Simulation summary

crystal, symmetry, system, functional, remark, result
RuO4 adsorbed on α-cristobalite SiO2(101) with 4.9 Si-CH3 per nm², -, "coverage 0.61 per nm², intact", ωB97M-V//r2SCAN+rVV10, "not checked against measurements; at best metastable, as a reacted form is lower in r2SCAN+rVV10", "energy of adsorption, negative when adsorption is favorable -0.33 eV"
WC, P-6m2, slip by 1/3[2-1-10] on (01-10), RPBE on r2SCAN geometries, not checked against measurements, γ_usf with in-plane atomic positions held fixed and relaxation along the plane normal 4672 mJ/m²
monoclinic HfO2, P21/c, "N_i center, charge +2, spin 1/2, about C1 symmetry, nucleus: Hf with 7 O at 2.03 to 2.26 Å and 1 N at 2.93 Å, 2.93 Å from the atom with the most spin", r2SCAN on HSE06 geometries, the isotropic part lacks core polarization, ¹⁷⁷Hf isotropic hyperfine parameter a_iso 22.6 MHz; axial hyperfine constant b of hafnium-177 with A∥ = a + 2b 1.64 MHz
Zr(0001)/w-AlN(0001)/Zr(0001) junction in short circuit, -, "8 cation planes thick, hcp Zr strained to fit the film, single domain, planes counted from the interface that the polarization points away from", r2SCAN+rVV10, not checked against measurements; an electrode reconstructed; an interface reacted, layer-averaged cation Bader charge (cation layer 7) 2.40 e; layer-averaged cation Bader charge (cation layer 8) 1.55 e
rutile SnO₂, -, rhenium on the tin site, DD-RSH-CAM, -, 0–0 transition energy for hole capture starting from charge state +1 2.36 eV; relaxation energy for hole capture in charge state +1 0.86 eV; average phonon energy for hole capture in charge state +1 88 meV; lower bound on the HR factor for hole capture at charge +1 9.8; classical hole capture barrier (q = +1) 0.66 eV; photoluminescence peak energy for radiative recombination of a valence-band hole with the defect in charge state +1 1.50 eV
amorphous Ta2O5 surface with an OH density of 4.7 nm⁻², -, "HfCl4 adsorbed on a full inhibitor layer of acetylacetone (enol) (bound by Hacac + OH* → C5H7O2* + H2O; 3.1 per nm²), 1.27 nm² cell", transition-state theory on optB88-vdW//r2SCAN+rVV10, not checked against measurements; one patch of a glass that a learned potential made; the slab has a lower form; with estimated vibrations, molecular desorption activation energy from the local Arrhenius slope at 250 °C 1.78 eV; decadic logarithm of the molecular desorption rate constant in s⁻¹ at 150 °C -3.4; decadic logarithm of the molecular desorption rate constant in s⁻¹ at 250 °C 0.7; decadic logarithm of the molecular desorption rate constant in s⁻¹ at 350 °C 3.4
Zr2CuGe4, Cmcm, "r2SCAN structure, axes c < a < b", GGA-PBEsol, -, "(ρ₀λ)_a, constant mean free path 17.7 ×10⁻¹⁶ Ω m²; resistivity–mean free path product for transport along b, constant-λ approximation 49.1 ×10⁻¹⁶ Ω m²; ρ₀λ product along c (constant mean free path approximation) 19.6 ×10⁻¹⁶ Ω m²; ρ×λ figure of merit (constant mean free path, from the isotropic average of the conductivity tensor) 23.5 ×10⁻¹⁶ Ω m²"
La2Zn5Pb, Cmcm, "r2SCAN structure, axes a < c < b", LAK + Boltzmann transport with a constant relaxation time, the same calculation in r2SCAN missed its lab check on Hall coefficients for a constant mean free path; a component's sign depends on the scattering that is assumed; so anisotropic that a polycrystal's value can lie far from the mean, "weak-field ordinary Hall coefficient at 295 K with the magnetic field along the a axis -9.02 ×10⁻¹⁰ m³/C; ordinary Hall coefficient for B ∥ b and ω_cτ ≪ 1 at 295 K (R_H < 0 for electrons) 0.590 ×10⁻¹⁰ m³/C; low-field ordinary R_H (295 K, H ∥ c) 6.30 ×10⁻¹⁰ m³/C; orientation-averaged normal Hall coefficient at 295 K (low field, negative for n-type conduction) -0.708 ×10⁻¹⁰ m³/C"